formula & symmetry & method & result \\
\hline
Zr$_2$RuAl$_3$ & P6$_3$/mmc, hexagonal & r2SCAN meta-GGA & formation energy per atom -0.69 eV/atom \\
C14 MgCo$_2$ & - & PBEsol+DMFT at 600 K with a fixed double counting & proportion of states on the magnetic ions at the poorer edge of the DMFT band gap, defined as 0 if the gap is absent or set by a broad band 0.00 % \\